Calculated properties

DFT-PBEsol predicts that the (100) surface of CaNi2Si2 (I4/mmm) (7.9 Å film) has a surface energy per unit area of 1.56 J/m^2.
DFT-PBEsol predicts that ZrNbC2 (10-10) (R-3m) (3.7 Å film) has a surface energy per unit area of 3.00 J/m^2.
DFT-PBEsol predicts that ordered AlP0.8As0.2 (100) (I-4) (8.7 Å film) has a surface energy per unit area of 1.48 J/m^2.
SevenNet-l3i5 (machine-learned potential) gives B8 magnesium telluride (10-10) (7.2 Å film) a surface energy per unit area of 0.26 J/m^2.
DFT-PBEsol predicts that InGa4P3As2 (11-20) (R3m) (6.0 Å film) has a surface energy per unit area of 0.76 J/m^2.
PET-MAD-S 1.6 (machine-learned potential) gives HfSiC2 (11-20) (P6_3mc) (8.3 Å film) a surface energy per unit area of 1.48 J/m^2.
DFT-PBE predicts that the (101) surface of BaCr2As2 (I4/mmm) (11.8 Å film) (remark: not the ground state) has a surface energy per unit area of 0.86 J/m^2.
rVV10 gives MnP-type iridium monosilicide (001) (12.5 Å film) (remark: doubtful: it includes the strain energy of another functional's geometry) a surface energy per unit area of 2.39 J/m^2.
Stillinger-Weber (force field) predicts that Cd3S2Se (010) (Imm2) (6.3 Å film) has a surface energy per unit area of 0.90 J/m^2.
PET-OMat-S (machine-learned potential) gives the (11-20) surface of LiCuHBr (R3m) (3.8 Å film) a surface energy per unit area of 0.07 J/m^2.
RPBE gives the (010) surface of PtGe2 (platinum digermanide) (Pnnm) (12.4 Å film) (remark: doubtful: it includes the strain energy of another functional's geometry) a surface energy per unit area of 1.03 J/m^2.
DFT-PBEsol gives the (100) surface of SnSi4C3Ge2 (I-4m2) (6.9 Å film) a surface energy per unit area of 1.25 J/m^2.